First-principles data

## lanthanum platinum borocarbide (LaPt2B2C) [I4/mmm, no. 139]
DFT (r2SCAN) results
crystal density: 11.53 g cm⁻³
signed distance to the hull of all other phases (positive above): 20 meV per atom
atomization energy per atom: 6.60 eV per atom
density of states at the Fermi level: 0.34 per eV per atom

## NaSrAgC4 [I4mm, no. 107]
DFT (r2SCAN) results
crystal density: 3.14 g cm⁻³
signed distance to the hull of all other phases (positive above): 320 meV per atom
atomization energy per atom: 4.95 eV per atom

## YCuOSe [P4/nmm]
DFT (PBE) results
crystal density: 6.17 g cm⁻³
signed distance to the hull of all other phases (positive above): 21 meV per atom
atomization energy per atom: 5.33 eV per atom

## BeB2O4 [I-4, no. 82]
DFT (r2SCAN) results
crystal density: 3.25 g cm⁻³
atomization energy per atom: 6.58 eV per atom

## Ni2TeO6 [P42/mnm]
r²SCAN+U results
crystal density: 6.22 g cm⁻³
density of states at the Fermi level: 0.173 per eV per atom

## Cd3Mn2O5 [C2/m]
r²SCAN+U results
crystal density: 7.14 g cm⁻³
signed distance to the hull of all other phases (positive above): 22 meV per atom

## AgGdO2 [R-3m, no. 166]
DFT (r2SCAN) results
crystal density: 7.16 g cm⁻³
signed distance to the hull of all other phases (positive above): 5 meV per atom
atomization energy per atom: 5.52 eV per atom

## lithium manganese dioxide (LiMnO2) [C2/c, no. 15]
r²SCAN+U results
crystal density: 4.22 g cm⁻³
measured: LiMnO2 (orthorhombic, Pmmn): density 4.2 g/cm³

## Rb2RaBr4 [I-42d, no. 122]
r²SCAN+rVV10 results
crystal density: 4.69 g cm⁻³
signed distance to the hull of all other phases (positive above): -6 meV per atom
atomization energy per atom: 3.54 eV per atom

## potassium fluorohafnate (K2HfF6) [P-62m, no. 189]
DFT (r2SCAN) results
crystal density: 5.03 g cm⁻³
signed distance to the hull of all other phases (positive above): 49 meV per atom
atomization energy per atom: 5.15 eV per atom
measured: K2HfF6 (C2/c): density 4.76 g/cm³

## YbLuMg2 [Fm-3m]
DFT (r2SCAN) results
crystal density: 6.08 g cm⁻³
signed distance to the hull of all other phases (positive above): 39 meV per atom
atomization energy per atom: 2.50 eV per atom
density of states at the Fermi level: 1.20 per eV per atom

## spinel cadmium iron oxide [Fd-3m, no. 227]
r²SCAN+rVV10 results
crystal density: 5.84 g cm⁻³
signed distance to the hull of all other phases (positive above): 59 meV per atom
atomization energy per atom: 4.78 eV per atom
measured: density 5.76 g/cm³ (spinel, X-ray density)

## CsCl-type LiAu [Pm-3m]
DFT (r2SCAN) results
crystal density: 11.44 g cm⁻³
signed distance to the hull of all other phases (positive above): -32 meV per atom
atomization energy per atom: 3.03 eV per atom
density of states at the Fermi level: 0.22 per eV per atom

## SrAgAs [P6_3/mmc, no. 194]
DFT (PBEsol) results
crystal density: 6.22 g cm⁻³
density of states at the Fermi level: 0.00 per eV per atom

## pseudobrookite iron(III) titanate
r²SCAN+U results
crystal density: 4.34 g cm⁻³
signed distance to the hull of all other phases (positive above): 28 meV per atom
measured: density 4.36 g/cm³ (pseudobrookite)

## BaCu2P4 [Fddd, no. 70]
DFT (r2SCAN) results
crystal density: 4.91 g cm⁻³
signed distance to the hull of all other phases (positive above): -39 meV per atom
atomization energy per atom: 3.92 eV per atom
density of states at the Fermi level: 0.10 per eV per atom